DFT results

Compound, Space group, System, Functional, Remark, Result
reaction RuCp2* → Ru(Cp)* + (Cp)* on Ru(0001) precovered with 5.0 O per nm², -, lateral cell area: 1.59 nm², rev-vdW-DF2, this method missed its lab check on clean surfaces' barriers; DFT didn't follow the whole path, forward activation barrier from the adsorbed reactant 1.34 eV; transition-state energy relative to the gas-phase reactant 0.31 eV
Si2H6 adsorbed on bare Ta(110), -, "coverage 0.81 per nm², reacted: split into Si2H2 (on Ta) and 4 × H (on Ta), 4 Si-H bonds opened", r2SCAN+rVV10, this method missed its lab check, energy change on reactive adsorption of the gas-phase molecule (negative if exothermic) -7.57 eV
the gas-phase dissociative ionization e⁻ + AlF3(py) → AlF3 + pyridine⁺ + 2 e⁻, -, py: pyridine, ωB97M-V//ωB97X-D3(BJ), not checked against measurements, thermochemical onset at 0 K 10.95 eV
adsorbate-free monoclinic HfO2(-111), -, "one impact of a neutral 25 eV Ar atom, incident along the normal, aimed at a point 0.1 Å from the middle of the widest gap between the top atoms, on a line that passes 0.30 Å from O 2.0 Å below the top and 1.78 Å from Hf 1.5 Å below the top, slab at 0 K, at the moment of the greatest force on the projectile", r2SCAN+rVV10 on r2SCAN geometries, "not checked against measurements; one trajectory, not a mean", PE vs. resting slab + distant projectile 13.62 eV
(2×1)-reconstructed Si(100) surface with each dimer capped by one NH2 and one H and all NH2 on the same side of the row, -, "band of the bend of SiH bonded to three Si (2 modes per cell) at the reacting site before the step N-H* + SiMe3(NMe2) → N-SiMe3* + HNMe2, A_cell = 1.2 nm²", r2SCAN+rVV10, -, harmonic vibrational frequency (intensity-weighted average) 620 1/cm; harmonic wavenumber after deuteration (H → D) 459 1/cm
gaseous Ta(O)Me3, -, name: trimethyloxotantalum, ωB97M-V//ωB97X-D3(BJ), -, cation energy change on optimisation from the neutral molecule's geometry -0.69 eV
gas-phase ligand-exchange reaction WO2Cl2 + Zn(C2H5)2 → WO2(C2H5)Cl + Zn(C2H5)Cl, -, -, CCSD(T)//ωB97X-D3(BJ), not checked against measurements, heat of reaction ΔH at 298 K -51.5 kJ/mol
zinc-blende CdS, F-43m, Ru on Cd's site, DFT (r2SCAN), -, "dNN(Ru–S) at q = +1 2.30 Å; off-center distance of the Ru dopant, charge state +1 0.09 Å"
single Sb atom on freestanding pristine monolayer PtSe2 in the 1T phase, -, saddle-point geometry for through-sheet diffusion, r2SCAN+rVV10, -, vertical distance from the sheet midplane 1.03 Å; Bader charge of Sb 1.04 e; Hirshfeld moment on Sb 0.03 μ_B; net spin magnetization 1 μ_B; nearest-neighbour Sb–Pt distance 2.51 Å; nearest-neighbour Sb–Se distance 2.66 Å
uncovered (111) face of CoSi2 with a terminal silicon–cobalt–silicon trilayer, -, "surface Si atom (bonded to H, 3 Co and 2 Si, and to Ge of the adsorbate; 0.1 Å below the adsorbate-free surface's top heavy atom) beside reacted GeH4 (split into GeH2 (on Co and Si) and 2 × H (on Si)), adsorbed at a surface density of 0.91 × 10¹⁴ per cm²", r2SCAN ΔSCF on r2SCAN+rVV10 geometries, "its lab check passed, but had no case like this; other products may be lower", "Si 2p3/2 core-level binding energy (CLBE, Fermi-level reference, aligned to one measured peak) 99.41 eV; ΔEB(Si 2p3/2) relative to the substrate line 0.02 eV; Si 2p3/2 core-level shift excluding final-state screening, relative to the same line of the substrate -0.02 eV; Si 2p3/2 XPS shift due to final-state effects, measured from the substrate's own peak 0.04 eV"
monoclinic (P21/c) Hf0.5Zr0.5O2 with La on 3.12% and Ga on 3.12% of cation sites and compensating vacancies on 1.56% of O sites, -, "fully relaxed Hf15Zr15LaGaO63 supercell, one special quasi-random structure", DFT (LDA), not checked against measurements, average high-frequency dielectric constant ε∞ 5.11
reaction AlH(Cp)* → Al(Cp)* + H* on Al/Ir-terminated IrAl(110), -, -, optB88-vdW//rev-vdW-DF2, the same calculation in rev-vdW-DF2 missed its lab check; DFT didn't follow the whole path, forward activation barrier from the adsorbed reactant 0.65 eV
Rh(211) with adsorbed CH3C(O)CHCHCHCH, -, -, rev-vdW-DF2, this method missed its lab check, "formation energy E_f with respect to gaseous CH4, H2O and H2 4.53 eV"
"RuO4 on the clean, siloxane-closed (0001) surface of α-quartz SiO2", -, "non-dissociative adsorption, θ = 0.70 nm⁻²", r2SCAN+rVV10, -, minimum nonbonded Ru(ads)···O(surf) distance 3.57 Å; largest-magnitude change in Ru-O bond length on adsorption (signed) 0.001 Å
α-In2Se3 bilayer with outward-facing fourfold-coordinated sides along the AbBcA BaCcB → AbBcA CbAaC sliding path, -, "εxx = εyy = +2%, atomic planes listed from the bottom, A/B/C for anions and a/b/c for cations", rev-vdW-DF2, not checked against measurements; sensitive to the choice of valence shells, interlayer BE 17.50 meV/Å²; peak interlayer shear stress τ_max 394 MPa
the gas-phase dissociative electron attachment e⁻ + SeI2 → SeI + I⁻, -, -, CCSD(T)//ωB97X-D3(BJ), not checked against measurements, thermochemical onset at 0 K -1.48 eV